Simulation summary

1. orthorhombic ordered Na0.5Li0.5BaF3 (Cmc21): DFT-r2SCAN volumetric mass density 3.99 g/cc, E_compound − E_competing phases 127 meV/atom, cohesive energy (E_coh) 4.82 eV/atom
2. KN3 (C2/m): r²SCAN+rVV10 volumetric mass density 2.12 g/cc, E_compound − E_competing phases 24 meV/atom, cohesive energy (E_coh) 4.05 eV/atom; vs measured: KN3 (I4/mcm): density 2.038 g/cm³
3. triclinic TlC4F (P1): DFT-r2SCAN volumetric mass density 5.09 g/cc, E_compound − E_competing phases 32 meV/atom, cohesive energy (E_coh) 6.17 eV/atom
4. α-FeF3: r²SCAN+U+rVV10 volumetric mass density 3.87 g/cc; vs measured: density 3.52 g/cm³ (293 K)
5. Np3Zr3Ru4Bi2 (P4/mmm): DFT-PBE volumetric mass density 11.81 g/cc, E_compound − E_competing phases 69 meV/atom, cohesive energy (E_coh) 5.79 eV/atom, DOS at EF 1.60 per eV per atom
6. orthorhombic RbLu2F7 (Cmmm): DFT-r2SCAN volumetric mass density 5.77 g/cc, E_compound − E_competing phases 5 meV/atom, cohesive energy (E_coh) 5.69 eV/atom
7. cubic ZrPb3 (Pm-3m): DFT-PBE volumetric mass density 10.72 g/cc, E_compound − E_competing phases 257 meV/atom, cohesive energy (E_coh) 3.62 eV/atom, DOS at EF 1.05 per eV per atom
8. hexagonal Ba2Si (P63/mmc): DFT-PBE volumetric mass density 4.57 g/cc, E_compound − E_competing phases 83 meV/atom, cohesive energy (E_coh) 3.03 eV/atom, DOS at EF 0.18 per eV per atom
9. triclinic FeHAs2O7 (P1): r²SCAN+U volumetric mass density 4.04 g/cc, E_compound − E_competing phases 2 meV/atom
10. tetragonal Na2AcCmTe4 (I-4m2): DFT-r2SCAN volumetric mass density 6.10 g/cc, E_compound − E_competing phases 31 meV/atom, cohesive energy (E_coh) 3.88 eV/atom
11. rhombohedral KFe2(PO4)2 (R-3): DFT-r2SCAN volumetric mass density 3.32 g/cc, E_compound − E_competing phases 31 meV/atom, cohesive energy (E_coh) 5.21 eV/atom
12. Mn2SbF7 (Cm): r²SCAN+rVV10 volumetric mass density 4.74 g/cc, E_compound − E_competing phases 55 meV/atom, cohesive energy (E_coh) 4.29 eV/atom